TiPtCuAl [F-43m] / PET-OMat-S (machine-learned potential) / modulus of rigidity (Hill average): 39.06 GPa / Hill Young's modulus E_H: 108.4 GPa / c11: 174.5 GPa / c12: 153.0 GPa / c44: 85.31 GPa / polycrystalline Poisson's ratio ν (Hill average): 0.387
Sc5GeTe5 (100) surface [C2/m], film thickness 18.1 Å / HSE06 / electronic DOS in a window of about ±0.2 eV centered on the Fermi energy: 0.316 states/eV per atom
In2Ga2P3As [P3m1], neutral In-on-P antisite (site 5 of 6), supercell size: 48 atoms / r²SCAN / average nearest-neighbor outward relaxation at the defect site: 0.171 angstrom / displacement d_max of the most displaced host atom: 0.319 angstrom
Ta2Mo5C3N4 [P-6m2] / PBEsol / c33: 804.7 GPa / c44: 165.2 GPa / polycrystalline Poisson's ratio ν (Hill average): 0.258
Mn2B [I4/mcm] / PBEsol / electronic DOS in a window of about ±0.4 eV centered on the Fermi energy: 0.961 states/eV per atom
YSc3Rh4Te4 [P-43m] / HSEsol / theoretical band-gap energy: 0.99 eV
ordered Hf0.25Ti0.75N [I4/mmm], neutral Ti-on-Hf antisite, supercell size: 32 atoms / r²SCAN / electronic DOS in a window of about ±0.4 eV centered on the Fermi energy: 0.424 states/eV per atom
Ba2Pt3PdGa4 [C222], neutral Ga vacancy (site 2 of 3), supercell size: 30 atoms / r²SCAN / average nearest-neighbor outward relaxation at the defect site: 0.154 angstrom / displacement d_max of the most displaced host atom: 0.155 angstrom